hydroxylated hexagonal La2O3(0001) (10.0 OH/nm²), surface O atom (bonded to 2 La, and to Hf of the adsorbate; 0.2 Å below the adsorbate-free surface's top heavy atom; one of 2 alike) beside the adsorbed product of the step O-H* + O-Hf(NEtMe)3* → (O)2Hf(NEtMe)2* + HNEtMe (earlier: Hf(NEtMe)4 binds at O-H and loses NEtMe as HNEtMe), θ = 0.83 nm⁻² / HSE06 ΔSCF on r2SCAN+rVV10 geometries (remark: its lab check passed, but had no case like this; one of several forms of this termination; the surface is metastable, as it has a lower form; the substrate's O line converged slowly; the product may have lower forms; a little less sure, as it converged slowly) / O 1s CLS relative to the substrate component: 0.47 eV
the reaction TiCpCl* → Ti(Cp)* + Cl* on Al-terminated γ-TiAl(110) / optB88-vdW//rev-vdW-DF2 (remark: the same calculation in rev-vdW-DF2 missed its lab check) / forward barrier E_a,fwd, referenced to the adsorbed reactant: 0.45 eV
Si (silicon) (Fd-3m, No. 227), Pb on Si's site at the intrinsic stacking fault on (111), charge state 0 / PBEsol on rescaled r2SCAN geometries (VASP) (remark: not checked against measurements) / ΔE_seg (site adjacent to the fault plane, nearest position, negative = segregation favored): -0.080 eV
solid Zr(C11H19NSi)Cl2 (C11H19NSi has SMILES CC(C)(C)[N-][Si](C)(C)c1ccc[cH-]1), hypothetical molecular crystal built by substitution in the Ti analogue's structure, P-1, 2 f.u. in the primitive cell, crystallographic disorder replaced by an ordered arrangement / rev-vdW-DF2 (remark: this method missed its lab check on differences between like compounds; this functional's sublimation energies depend on the pseudopotentials) / energy of sublimation in the static-lattice approximation: 107.4 kJ mol⁻¹ / latent heat of sublimation at 298 K, estimated by subtracting 2RT from the static energy: 102.4 kJ mol⁻¹ / intermolecular cohesive energy (molecules fixed in their crystal conformation): 110.6 kJ mol⁻¹ / energy change upon gas-phase geometry optimization of a molecule extracted from the crystal: -3.3 kJ mol⁻¹
Mo(111)/Pca2_1-Hf0.5Zr0.5O2(111)/Mo(111) junction in short circuit, film: 6 cation layers, ordered alloy, single domain, electrodes: BCC Mo strained to film, interfaces: abrupt, polarization reference: cubic fluorite / PBEsol with a finer k-mesh on r2SCAN+rVV10 geometries (remark: the same calculation in HSE06 missed its lab check; the electrode is strained by up to 7.2%) / electron Schottky barrier height with polarization pointing away from the interface: 0.74 eV / conduction-band offset from the electrode Fermi level (P toward the interface): 0.98 eV / φ_Bp at the interface where P points from the electrode into the film: 3.30 eV / hole Schottky barrier height with polarization pointing toward the interface: 3.06 eV
Si0.5Ge0.5(100)-(2×1), with one H on each dimer atom, etch step H2O2(g) → H2O (near the surface, with no covalent bond to it) + O (on the site's neighbour Si and a further Ge), with the surface's Si-Ge parted (the first reaction of H2O2 near the Si-Si back bond of (*Ge)(*GeH)(*Si)SiH), at a site with one Si that starts bonded to Si at 2.36, Si at 2.36, Si at 2.39 and Ge at 2.41 Å, 1.22 nm² cell / transition-state theory on r2SCAN+rVV10 (remark: this method missed its lab check on barriers; another bond may react more easily; one random arrangement of the alloy) / decadic logarithm of the barrier-crossing frequency per vacant site in s⁻¹ from the gas at 1 Torr and 25 °C: -3.8 / decadic logarithm of the barrier-crossing frequency per vacant site in s⁻¹ from the gas at 1 Torr and 250 °C: -0.9 / decadic logarithm of the barrier-crossing frequency per vacant site in s⁻¹ from the gas at 1 Torr and 600 °C: 0.8 / log₁₀ of the surface reaction rate constant k (s⁻¹) from the adsorbed state at 25 °C: 1.5 / log₁₀ of the surface reaction rate constant k (s⁻¹) from the adsorbed state at 250 °C: 6.3 / log₁₀ of the surface reaction rate constant k (s⁻¹) from the adsorbed state at 600 °C: 8.8
the aqueous cleavage of the Si-N bond of Si(NH2)2(OH)-NHSiH3 (a cluster model of silicon nitride) by NH2OH (by its O), 3 further explicit waters, etchant at 1 mol/L, associative path / ωB97M-V/C-PCM//B3LYP-D4 (remark: this method missed its lab check; probably overstates the barrier, as another protonated group would leave first; ωB97M-V's Si-N barriers are far below those from measured etch rates) / Gibbs free energy barrier at 25 °C (largest rise from the reactants or any preceding minimum): 80.1 kJ mol⁻¹ / log10 of the Eyring rate constant per bond (s⁻¹) at 25 °C and 1 M etchant: -1.2
methylated amorphous SiO2 with 2.8 Si-CH3/nm² and 1.4 OH/nm² (model of SiOCH), reaction C-H* + RuO4 → C-(RuO4·H)* at a full inhibitor layer of butyltrihydroxysilane (bound by Si(nBu)(OH)3 → SiC4H11O3* + H*; 2.8 per nm²), surface cell area 1.45 nm² / ωB97M-V//r2SCAN+rVV10 (remark: not checked against measurements; one patch of a glass that a learned potential made; the slab may have a lower form) / reaction energy from the separated reactants to the adsorbed products: -2.04 eV
Mo(110) with adsorbed AlCl / detailed balance with unit sticking on r2SCAN+rVV10//rev-vdW-DF2 (remark: the same calculation in rev-vdW-DF2 missed its lab check on binding energies; some starts fell apart, so it may be short-lived) / log10(k_des/s⁻¹) at 200 °C: -17.7 / log10(k_des/s⁻¹) at 300 °C: -11.9 / log10(k_des/s⁻¹) at 400 °C: -7.9
aqueous cleavage of the Si-H bond of Si(SiH3)(PH2)(OH)-H (a cluster model of silicon with phosphorus) by OH⁻, explicit solvation by 3 further H2O, 1 mol dm⁻³ etchant, associative mechanism as an alternative to the lowest route found / LC-ωPBE-D3(BJ)/SMD//B3LYP-D4 (remark: this method missed its lab check) / Gibbs free energy barrier at 25 °C (largest rise from the reactants or any preceding minimum): 62.2 kJ mol⁻¹
2H-WS2 (P63/mmc) with Br on 2.08% of the S sites (7.7×10²⁰ cm⁻³), bulk layered crystal, periodic array of neutral dopants, at the undoped r2SCAN+rVV10 lattice, no spin-orbit coupling / LAK on r2SCAN+rVV10 geometries (remark: not checked against measurements; its carriers are neither clearly free nor bound) / theoretical shift in bandgap energy from the undoped to the doped crystal (host-like band edges): -0.057 eV
one Ag atom on suspended single-layer 1H-WSe2 with a pair of neighbouring V_Se in the upper face / r2SCAN+rVV10 (remark: this method missed its lab check) / −ΔE_ads at the most stable site, relative to the free atom: 2.52 eV / E_TS (through-sheet penetration, free atom = 0): 1.85 eV / lowest-energy-site energy with respect to bulk silver: 0.65 eV / formation energy of the pass-through transition state, referenced to bulk Ag: 5.01 eV / energy at the global minimum site vs. adatom on the pristine sheet: -1.81 eV / transition-state energy for passing through the sheet, relative to an adatom on the pristine sheet: 2.56 eV